First-principles data

When triclinic Pd$_2$AsO$_4$ (space group P-1, no. 2) is calculated with DFT-HSE06, the computed band gap is 0.00 eV.

We ran DFT-r2SCAN on tetragonal Pt$_8$In$_2$Bi (space group P4/mmm, no. 123) and found that its bulk modulus is 187 GPa.

We ran r²SCAN+U on monoclinic FeGeO$_3$ (space group C2/c, no. 15) and found that its electron density of states mass is 0.37 m_e, its effective density of conduction states at 300 K is 5.7e+18 per cm³, its distance to the next conduction band of its spin is 1.54 eV, its hole density of states mass is 25 m_e, its effective density of valence states at 300 K is 3.1e+21 per cm³ and its distance to the next valence band of its spin is 0.00 eV.

We ran DFT-r2SCAN on La2TiRh3As4 (space group P-4m2) (remark: metallic, and in good metals electrons carry most of the heat) and found that its bulk over shear modulus is 3.16, its longitudinal sound speed is 4.75 km/s, its transverse sound speed is 2.24 km/s, its mean sound speed is 2.52 km/s, its Debye temperature is 280 K and its minimum lattice thermal conductivity is 0.72 W/(m K).

When monoclinic K$_2$LaPuO$_4$ (space group P2/m, no. 10) is calculated with r²SCAN shifted to the HSE06 gap, the refractive index at 589 nm (nearly perpendicular to the ab plane) is 1.85, the refractive index at 589 nm (along b) is 2.02 and the refractive index at 589 nm (at 6° from a) is 2.05.

We ran r²SCAN+U on orthorhombic CaNiVO(PO$_4$)$_2$ (space group Pnma, no. 62) and found that its gap slope with pressure is 1.9 meV/GPa, its computed gap slope with log volume is -0.16 eV, its computed least direct gap slope with log volume is -0.27 eV, its log moment slope with log volume is 0.05 and its hydrostatic bulk modulus is 85.9 GPa.

We ran DFT-r2SCAN on orthorhombic RbPtNp$_2$S$_4$ (space group Cmcm, no. 63) and found that its sizes of spin moments (with spin-orbit coupling, Pt) is 0.08 μB, its sizes of spin moments (with spin-orbit coupling, Np) is 3.28 μB and its net spin moment (with spin-orbit coupling) is 7.01 μB per formula unit.

When monoclinic Ca$_8$IrGa$_2$ (space group C2/m, no. 12) is calculated with DFT-r2SCAN, the states at the Fermi level per eV per atom of its element (Ca 3d) is 0.58, the states at the Fermi level per eV per atom of its element (Ir 5d) is 0.16, the states at the Fermi level per eV per atom of its element (Ga 4s) is 0.022 and the states at the Fermi level per eV per atom of its element (Ga 4p) is 0.82.